Simulation summary

| Crystal | Space group | System | Functional | Remark | Result | lab value |
|---|---|---|---|---|---|---|
| Ba$_{2}$Br$_{5}$ (barium bromide) | Ibam | (001) biaxial strain, ε = -2.25% | DFT-r2SCAN | - | volume 32 Å³ per atom | - |
| FrOsF6 | R-3m | - | DFT-PBEsol | - | elastic constant C44 2.71 GPa; Poisson's ratio (Hill average) 0.319; longitudinal speed of sound in a polycrystal 1.865 km/s; transverse speed of sound in a polycrystal 0.962 km/s; elastic Debye temperature 118.8 K | - |
| Hf2Sn3S4Se6 | P3m1 | - | r2SCAN+D3(BJ) | - | volume 25 Å³ per atom | - |
| Sr$_{2}$PdAgN (strontium palladium silver nitride) | P4/mmm | - | DFT-HSE06 | without LO-TO splitting | top optical phonon 568 cm⁻¹ | - |
| intermetallic RhAuAg$_{4}$ | Pmmm | - | N12 | - | energy of formation 0.1 eV per atom | - |
| intermetallic Ta$_{2}$Ga | P6$_{3}$/mmc | - | DFT-r2SCAN | - | density of states within about 0.2 eV of the Fermi level 0.671 states/eV per atom; elastic constant C11 234.2 GPa; elastic constant C12 234.0 GPa; elastic constant C13 100.2 GPa; elastic constant C33 400.1 GPa; elastic constant C44 45.71 GPa | - |
| HgMn$_{3}$S$_{2}$Te$_{2}$ | R3m | constrained to the HgZn$_{3}$S$_{2}$Te$_{2}$ lattice | DFT-r2SCAN | - | net moment 1.9 μB per atom | - |
| Hg2Ga2S3Te | P3m1 | at 1 GPa | rVV10 | - | density of states within about 0.2 eV of the Fermi level 0.553 states/eV per atom | - |
| AsMg$_{2}$N$_{3}$ | Cmc2$_{1}$ | - | vdW-DF3-opt1 | - | volume 12 Å³ per atom | - |
| HfVSi (hafnium vanadium silicide) | P4/nmm | - | DFT-r2SCAN | - | density 9.001 g/cm³; mean distance to the nearest neighbour 2.592 Å; lattice constant a 3.645 Å; lattice constant c 7.150 Å; mean distance from the Hf site to its 5 nearest neighbours 2.724 Å | a = 3.662, c = 7.135 Å (PbFCl type) |
| PtCo$_{3}$Ge$_{2}$ (platinum cobalt germanide) | P4mm | - | PBEsol+DMFT | - | largest lasting moment of a d shell in the paramagnet 0.698 μB; largest instantaneous moment of a d shell 1.541 μB; mass enhancement of the quasiparticles 1.797 | - |
| Mn2PtGe | P4/mmm | -2.4% uniaxial strain along [100] | SevenNet-0 (machine-learned potential) | without LO-TO splitting | top optical phonon 189 cm⁻¹ | - |